Mg2In2Se5 in Imm2 by r2SCAN+rVV10 => density 4.42 g/cc, energy above the convex hull of competing phases 45 meV/atom, cohesive energy Ec 3.48 eV/atom
Y3CHSe2 in P63/mmc by r2SCAN => density 5.55 g/cc, energy above the convex hull of competing phases 14 meV/atom, cohesive energy Ec 5.41 eV/atom
KNiCoF6 in P42/mmc by r2SCAN+U => density 3.73 g/cc, energy above the convex hull of competing phases 38 meV/atom
LiCo2TeO6 in R3 by r2SCAN+U => density 5.73 g/cc, energy above the convex hull of competing phases -8 meV/atom
RbCu2AuTe2 in C2/m by r2SCAN+rVV10 => density 7.27 g/cc, energy above the convex hull of competing phases 41 meV/atom, cohesive energy Ec 3.37 eV/atom
HfCu2P2 in P-3m1 by r2SCAN => density 8.03 g/cc, energy above the convex hull of competing phases -64 meV/atom, cohesive energy Ec 4.90 eV/atom, Fermi-level density of states 0.10 per eV per atom
KHgCl3 in P4/mmm by r2SCAN+rVV10 => density 4.37 g/cc, energy above the convex hull of competing phases 9 meV/atom, cohesive energy Ec 2.57 eV/atom
SrAu2O4 in I41/a by r2SCAN => density 9.21 g/cc, energy above the convex hull of competing phases -220 meV/atom, cohesive energy Ec 4.10 eV/atom